DFT results

formula; space group; case; method; result
SnGe5Si2; P3m1; -; BLYP; density of states N(E) averaged over approximately EF ± 0.4 eV 0.100 states/eV per atom
ZrWC; P3m1, #156; Mn_{Zr} defect, 1 out of 9; GGA-PBEsol; "density of states N(E) averaged over approximately EF ± 0.4 eV 0.528 states/eV per atom; spin polarisation of the electronic states near the Fermi level 0.57 %; net spin magnetisation per cell 2.025 μ_B; max. atomic spin moment ms 2.533 μ_B"
LiCo3Fe3Si4; R3m, #160; -; GGA-PBE; "density of states N(E) averaged over approximately EF ± 0.4 eV 0.740 states/eV per atom; spin polarisation of the electronic states near the Fermi level -46.94 %; max. atomic spin moment ms 1.715 μ_B"
VTi3Si4; Pmmm, #47; -; r²SCAN; density of states N(E) averaged over approximately EF ± 0.4 eV 0.589 states/eV per atom